Simulation summary

[r2SCAN+rVV10] hydroxylated α-cristobalite SiO2(101) (single silanols, 4.9 OH/nm²), band of the O-H stretch of hydrogen-bonded OH bonded to Si (one mode per cell) at the reacting site after the step O-Mo(NMe2)3* → O-MoH(NMe2)2* + MeN=CH2 (earlier: Mo(NMe2)4 binds at O-H and loses NMe2 as HNMe2), supercell cross-section 1.6 nm² (remark: such values missed their lab check in r2SCAN+rVV10; the product may have lower forms; rough for a hydrogen-bonded group): fundamental frequency in the Morse oscillator model = 3194 cm-1